First-principles data

Formula; Space group; System; Theory; Remark; Result
rhombohedral LaAlO3; -; V_O–H_i complex, charge +1, C2 symmetry, local vibrational mode: the highest of 3; DFT-r2SCAN; "the H fills the vacancy; rough, as the stretch pulls hard on its neighbours"; "harm. freq. 1177 cm^-1; harmonic mode frequency ω (80-site supercell, Brillouin zone sampled at one point) 1159 cm^-1; harmonic LVM frequency ω after D-for-H substitution at the defect 867 cm^-1"
a-In-Ga-Zn-O (In:Ga:Zn = 5:1:3) containing an H_i defect; -; 168-atom supercell, sample 1; DD-PBE0 + transition-state theory with r2SCAN prefactors; "a learned potential made the glass; the activation energy is too high, to judge by measurements"; "base-10 logarithm of the defect diffusivity in cm²/s at 100 °C in the +1 charge state -17.1; base-10 logarithm of the defect diffusivity in cm²/s at 200 °C in the +1 charge state -13.8; base-10 logarithm of the defect diffusivity in cm²/s at 300 °C in the +1 charge state -11.6; base-10 logarithm of the defect diffusivity in cm²/s at 400 °C in the +1 charge state -10.1"
WF6 adsorbed on Si0.5Ge0.5(100)-(2×1), with one Cl on each dimer atom; -; coverage 0.82 per nm², intact; r2SCAN+rVV10; "not checked against measurements; one random arrangement of the alloy"; energy of adsorption, negative when adsorption is favorable -0.28 eV
C; Fd-3m; H on C's site, neutral, 1 unpaired electron, H relaxed off the site; DFT-HSE06; "its small supercell probably lowers the symmetry; from a small supercell, whose images affect the defect strongly"; "minimum hydrogen–carbon separation within the combined coordination environment of H and its starting site 1.07 Å; longitudinal spring constant between hydrogen and its nearest carbon atom among the neighbors of its relaxed and initial positions 29.5 eV/Å²; hydrogen–carbon separation (2nd closest C atom neighbouring H or its initial position) 1.94 Å; longitudinal force constant between H and the 2nd nearest of the C atoms neighboring it or its starting site 1.3 eV/Å²; H–C distance for the 3rd nearest C atom among the neighbors of H and of its initial site 1.94 Å; H–C bond-stretching force constant (3rd closest C atom among the neighbours of H and of its original site) 0.3 eV/Å²"
a-Si3N4 surface bearing 4.3 NH2 groups and 4.3 NH groups per nm²; -; W(CO)6 adsorbed, simulation cell cross-section 1.16 nm²; HSE06-D3(BJ)//r2SCAN+rVV10; "not checked against measurements; one patch of a glass that a learned potential made; the slab has a lower form"; energy change on adsorption of the intact molecule (negative if bound) -0.72 eV
initially bare α-Al2O3(0001), after adsorbing 2.9 HCl per nm²; -; 1.37 nm² cell; r2SCAN+rVV10; -; "highest occupied state of the slab relative to the vacuum level -8.19 eV; E_LUMO − E_vac of the slab -3.24 eV"
zincblende AlP; F-43m, No. 216; Si_P defect, defects of charge -1 at 1 × 10²⁰ cm⁻³, no scattering by free electrons or holes; HSE06 (partly with r2SCAN force constants) + T-matrix and Boltzmann transport; "the same calculation in r2SCAN missed its lab check on dopants that give free carriers; the defect's scattering is probably a little low; the change in the bonds probably reaches beyond the atoms calculated"; LTC at 300 K with the defect modelled solely by changes in interatomic force constants 88.8 W/(m·K)
the gas-phase ligand exchange CuCl + SiH2I2 → CuI + SiH2ClI; -; -; PW6B95-D3(BJ)//ωB97X-D3(BJ); not checked against measurements; enthalpy barrier at 298 K with respect to the free reactants on the singlet potential energy surface -46.0 kJ mol⁻¹
amorphous InGaZnO4 of low density (5.53 g/cm³); -; "O atom (neighbours Zn at 2.02 Å (which has 4 O), In at 2.15 Å (6 O), In at 2.24 Å (6 O), In at 2.31 Å (5 O); 3.21 Å from the defect) at an O vacancy (charge +1; the missing O was bonded to 2 In and 1 Zn; nearest metals In at 2.1 Å, In at 2.1 Å, Zn at 2.7 Å, Zn at 3.6 Å and Zn at 3.7 Å)"; HSE06 on r2SCAN geometries; "a learned potential made the glass; it may ionize in a larger cell; this form is never the stable one in HSE06"; "s-orbital spin population in the atom's PAW sphere 0.005 electrons; p-electron spin moment of the atom within its PAW sphere 0.032 electrons"
quartz (SiO2); P3_221, No. 154; N_O–Sn_Si complex, charge 0, spin 1/2, about C1 symmetry, nucleus: O with 2 Si at 1.62 Å, 2.79 Å from the atom with the most spin; r2SCAN on HSE06 geometries; in a test radical the isotropic part was over 25% off the all-electron value; "isotropic ¹⁷O hyperfine constant A_iso 0.81 MHz; anisotropic ¹⁷O hyperfine coupling constant b (A∥ = a + 2b) -1.90 MHz"
reaction SiBr* → Br* + Si* on Si-terminated HfSi(210) (axes b < c < a); -; -; r2SCAN+rVV10//rev-vdW-DF2; the same calculation in rev-vdW-DF2 missed its lab check; forward activation barrier from the adsorbed reactant 0.12 eV
aqueous [AlF2(H2O)4]⁺; -; octahedral, singlet; B3LYP-D4/C-PCM with no outer waters; -; "d(O–H) of the most positively charged hydrogen 0.972 Å; ZPVE 277.0 kJ mol⁻¹; CN(Al) 6"
the first intermediate in the aqueous cleavage of the Si-Cl bond of SiCl2(OH)-Cl by water (helped by HF); -; "3 further explicit waters, etchant at 1 mol/L, associative path; at this point: adduct"; B3LYP-D4/C-PCM; -; length of the Si–Cl bond to the leaving group 2.101 Å
non-crystalline In–Ga–Zn oxide with [In]:[Ga]:[Zn] = 2:2:1; -; "Ga atom (bonded to 4 O; 3.72 Å from the defect) at interstitial H (charge -1; as H on metal; nearest metals In at 1.8 Å, In at 2.1 Å, Ga at 3.3 Å, Zn at 3.4 Å and In at 3.6 Å)"; DFT-r2SCAN; "not checked against measurements; a learned potential made the glass; usually not the lowest form at this charge; without the cell's charged background, about 0.2 eV higher per unit of positive charge; with the core hole its sign may differ"; "initial-state ΔBE(Ga 1s) vs. the Ga mean in the defect-free film -0.09 eV; initial-state contribution to the Ga 1s binding energy shift, referenced to the same atom with no defect present -0.06 eV"
the Rh adatom on fcc Rh(311); -; ideal cut; RPBE; the same calculation in r2SCAN missed its lab check; "migration energy along [0-11] 0.59 eV; E_act for diffusion along [0-11] (formation energy + hopping barrier) 1.01 eV; migration energy barrier transverse to [0-11] 1.31 eV; activation energy Q for diffusion across the [0-11] direction, including formation and migration 1.73 eV"
gas-phase ion-pair formation e⁻ + Mo(C4H6)(CO)3 → Mo(CO)3⁻ + 1,3-C4H6⁺ + e⁻; -; ligand: butadiene; B2GP-PLYP-D3(BJ)//ωB97X-D3(BJ); not checked against measurements; 0 K thermochemical threshold energy 9.93 eV